{"compound": "monoclinic Ti₅TaN₆", "space_group": "C2/m", "system": "pair: Ta Ti", "method": "a learned potential", "lowest energy to swap two atoms with a machine-learned force field (MLFF-optimized cells, not reoptimized by DFT) [eV]": 0.08, "ΔE of the lowest-energy other atomic arrangement vs. the reference crystal by machine-learning force field (minimal cells, or any cell if clearly more stable than the reference, MLFF-relaxed and not DFT-relaxed) [meV atom⁻¹]": 1}
{"compound": "orthorhombic Zr₈Sn", "space_group": "Cmcm", "system": "pair: Sn Zr", "method": "a learned potential", "lowest energy to swap two atoms with a machine-learned force field (MLFF-optimized cells, not reoptimized by DFT) [eV]": 0.09, "ΔE of the lowest-energy other atomic arrangement vs. the reference crystal by machine-learning force field (minimal cells, or any cell if clearly more stable than the reference, MLFF-relaxed and not DFT-relaxed) [meV atom⁻¹]": 19}
{"compound": "Cu2GaAlS4", "space_group": "I-4", "system": "pair: Al Ga", "method": "a learned potential", "lowest energy to swap two atoms with a machine-learned force field (MLFF-optimized cells, not reoptimized by DFT) [eV]": -0.02, "ΔE of the lowest-energy other atomic arrangement vs. the reference crystal by machine-learning force field (minimal cells, or any cell if clearly more stable than the reference, MLFF-relaxed and not DFT-relaxed) [meV atom⁻¹]": -1}
{"compound": "orthorhombic FeNiAl₅", "space_group": "Cmcm", "system": "pair: Fe Ni", "method": "a learned potential", "lowest energy to swap two atoms with a machine-learned force field (MLFF-optimized cells, not reoptimized by DFT) [eV]": -0.02, "ΔE of the lowest-energy other atomic arrangement vs. the reference crystal by machine-learning force field (minimal cells, or any cell if clearly more stable than the reference, MLFF-relaxed and not DFT-relaxed) [meV atom⁻¹]": 0.0}